Simulation summary

- nickel monosilicide (space group Pnma, orthorhombic), pair of substitutional Ge on the Si site and off-centre substitutional C on the Ni site, structure type: MnP, supercell size: 96 sites: PBEsol on rescaled r2SCAN geometries (remark: not checked against measurements; may include binding to the vacancy beside C) binding energy (of the most stable configuration found, positive if they attract) 0.154 eV
- cobalt (space group Fm-3m, cubic), complex of two titanium atoms replacing two cobalt atoms, supercell size: 108 sites: DFT-r2SCAN (remark: this method missed its lab check on indium's pairs in Cu and Ag; r2SCAN overstates cobalt's moment) binding energy (of the most stable configuration found, positive if they attract) 0.101 eV
- nickel monoaluminide (space group Pm-3m, cubic), Ru-O complex (substitutional Ru and off-center substitutional O on two Ni sites), structure type: CsCl, supercell size: 108 sites: PBEsol on rescaled r2SCAN geometries (remark: not checked against measurements; may include binding to the vacancy beside O) binding energy (of the most stable configuration found, positive if they attract) 0.114 eV
- molybdenum (space group Im-3m, cubic), Cu_Mo-O_i pair, supercell size: 108 sites: DFT-r2SCAN (remark: not checked against measurements; the interaction reaches far, so further shells and periodic images may matter) binding energy (of the most stable configuration found, positive if they attract) 1.046 eV
- rhodium metal (space group Fm-3m, cubic), Ti_Rh-C_i pair, 108-site supercell, pair separation 2.19 Å, 4 common host neighbors, C coordinated by 5 Rh: RPBE on rescaled r2SCAN geometries (remark: not checked against measurements) binding energy (positive if they attract) -0.044 eV
- one lead atom on free-standing graphene with a six-atom hole (one ring) whose 6 rim atoms each carry one fluorine atom: RPBE on r2SCAN+rVV10 geometries (remark: the same calculation in r2SCAN+rVV10 missed its lab check; a lower state that displaces an atom of the sheet isn't counted) binding energy (at its deepest site, against the free atom, positive if bound) 0.01 eV, energy relative to an adatom on the pristine sheet (at its deepest site) -0.04 eV
- copper (space group Fm-3m, cubic), Mn_Cu-O_i pair, 108-site supercell, pair separation 1.85 Å, 3 common host neighbors, O coordinated by 3 Cu: RPBE on rescaled r2SCAN geometries (remark: not checked against measurements) binding energy (positive if they attract) 0.256 eV
- single H atom on a pristine freestanding 1H-WS2 monolayer: r2SCAN+rVV10 (remark: barely checked against measurements) binding energy (at its deepest site, against the free atom, positive if bound) 0.46 eV, energy relative to ½ H2 (at its deepest site) 1.87 eV
- single Cs atom on freestanding 1H-WS2 monolayer with two adjacent S vacancies in the top S layer: RPBE on r2SCAN+rVV10 geometries (remark: the same calculation in r2SCAN+rVV10 missed its lab check) binding energy (at its deepest site, against the free atom, positive if bound) 2.15 eV, energy relative to the free atom (at the transition state for passing through) 11.47 eV, energy relative to an adatom on the pristine sheet (at its deepest site) -1.26 eV, energy relative to an adatom on the pristine sheet (at the transition state for passing through) 12.36 eV
- one calcium atom on free-standing graphene with a six-atom hole (one ring) whose 6 rim atoms each carry one fluorine atom: r2SCAN+rVV10 (remark: this method missed its lab check; a lower state that displaces an atom of the sheet isn't counted) binding energy (at its deepest site, against the free atom, positive if bound) 2.27 eV, energy relative to bulk Ca (at its deepest site) -0.04 eV, energy relative to an adatom on the pristine sheet (at its deepest site) -1.08 eV
- 1T-HfS2 monolayer, free-standing, with adjacent upper-face and lower-face S vacancies at minimum separation and one Cs atom: HSE06+rVV10 on r2SCAN+rVV10 geometries (remark: the same calculation in r2SCAN+rVV10 missed its lab check) binding energy (at its deepest site, against the free atom, positive if bound) 2.85 eV, energy relative to the free atom (at the transition state for passing through) 0.88 eV, energy relative to an adatom on the pristine sheet (at its deepest site) 0.04 eV, energy relative to an adatom on the pristine sheet (at the transition state for passing through) 3.77 eV
- one Re atom on free-standing monolayer 1H-MoS2 with Re in place of one Mo: HSE06+rVV10 on r2SCAN+rVV10 geometries (remark: the same calculation in r2SCAN+rVV10 missed its lab check; a lower state that displaces an atom of the sheet isn't counted) binding energy (at its deepest site, against the free atom, positive if bound) 3.75 eV, energy relative to an adatom on the pristine sheet (at its deepest site) -2.43 eV
- one Zn atom on free-standing monolayer 1H-WSe2 with a vacancy of one W and all its six Se neighbours: RPBE on r2SCAN+rVV10 geometries (remark: the same calculation in r2SCAN+rVV10 missed its lab check; the empty opening is metastable) binding energy (at its deepest site, against the free atom, positive if bound) 2.63 eV, energy relative to an adatom on the pristine sheet (at its deepest site) -2.75 eV
- one Re atom on free-standing monolayer 1H-WSe2 with two neighbouring Se vacancies in the upper face: HSE06+rVV10 on r2SCAN+rVV10 geometries (remark: the same calculation in r2SCAN+rVV10 missed its lab check) binding energy (at its deepest site, against the free atom, positive if bound) 5.01 eV, energy relative to the free atom (at the transition state for passing through) -3.37 eV, energy relative to an adatom on the pristine sheet (at its deepest site) -4.46 eV, energy relative to an adatom on the pristine sheet (at the transition state for passing through) -2.81 eV
- Zr single atom + V_S(top) in free-standing 1T-PtS2 monolayer: rev-vdW-DF2 on r2SCAN+rVV10 geometries (remark: the same calculation in r2SCAN+rVV10 missed its lab check; at its deepest site the atom has taken the place of one Pt, which it pushed off; a lower state that displaces an atom of the sheet isn't counted) binding energy (at its deepest site, against the free atom, positive if bound) 7.89 eV, energy relative to an adatom on the pristine sheet (at its deepest site) -2.16 eV
- single H atom on free-standing 1L h-BN with a four-atom vacancy of one N plus its three first neighbours: rev-vdW-DF2 on r2SCAN+rVV10 geometries (remark: barely checked against measurements) binding energy (at its deepest site, against the free atom, positive if bound) 4.19 eV, energy relative to ½ H2 (at its deepest site) -1.77 eV, energy relative to an adatom on the pristine sheet (at its deepest site) -4.12 eV
- Re/1H-MoSe2 monolayer with one upper-face Se monovacancy (one Re atom, no substrate): HSE06+rVV10 on r2SCAN+rVV10 geometries (remark: the same calculation in r2SCAN+rVV10 missed its lab check) binding energy (at its deepest site, against the free atom, positive if bound) 4.90 eV, energy relative to an adatom on the pristine sheet (at its deepest site) -3.88 eV
- one Sc atom on free-standing monolayer 1T-HfSe2 with two Se vacancies, one in each face and as close as they can be: RPBE on r2SCAN+rVV10 geometries (remark: the same calculation in r2SCAN+rVV10 missed its lab check; the empty opening is metastable) binding energy (at its deepest site, against the free atom, positive if bound) 3.59 eV, energy relative to an adatom on the pristine sheet (at its deepest site) 0.00 eV
- isolated Mg atom on substrate-free 1H-WSe2 single layer with two side-by-side through-thickness Se divacancies: rev-vdW-DF2 on r2SCAN+rVV10 geometries (remark: the same calculation in r2SCAN+rVV10 missed its lab check) binding energy (at its deepest site, against the free atom, positive if bound) 1.62 eV, energy relative to the free atom (at the transition state for passing through) 0.12 eV, energy relative to an adatom on the pristine sheet (at its deepest site) -1.36 eV, energy relative to an adatom on the pristine sheet (at the transition state for passing through) 0.37 eV
- one Br atom on free-standing monolayer 1H-MoS2 with two S vacancies, one in each face and as close as they can be: rev-vdW-DF2 on r2SCAN+rVV10 geometries (remark: barely checked against measurements) binding energy (at its deepest site, against the free atom, positive if bound) 3.06 eV, energy relative to ½ Br2 (at its deepest site) -1.82 eV, energy relative to an adatom on the pristine sheet (at its deepest site) -2.23 eV
- one Pt adatom on freestanding perfect 1H-WSe2 monolayer with the in-plane lattice expanded by 4% biaxially: RPBE on r2SCAN+rVV10 geometries (remark: the same calculation in r2SCAN+rVV10 missed its lab check) binding energy (at its deepest site, against the free atom, positive if bound) 1.82 eV
- ruthenium metal (space group P6_3/mmc, hexagonal), Ti-F complex (substitutional Ti and off-center substitutional F on two Ru sites), separated by 3.44 Å, their lattice sites by 3.79 Å, 2 host atoms adjacent to both, 3 Ru around F, 96-site supercell: DFT-r2SCAN (remark: this method missed its lab check on indium's pairs in Cu and Ag; may include binding to the vacancy beside F; the interaction reaches far, so further shells and periodic images may matter) binding energy (positive if they attract) -0.072 eV
- one Ti atom on free-standing pristine monolayer h-BN, at 6% biaxial tension: rev-vdW-DF2 on r2SCAN+rVV10 geometries (remark: the same calculation in r2SCAN+rVV10 missed its lab check) binding energy (at its deepest site, against the free atom, positive if bound) 1.24 eV, energy relative to the free atom (at the transition state for passing through) 1.70 eV
- single Sb atom on a pristine 2D InSe sheet, one monolayer thick and freestanding: r2SCAN+rVV10 (remark: this method missed its lab check) binding energy (at its deepest site, against the free atom, positive if bound) 0.34 eV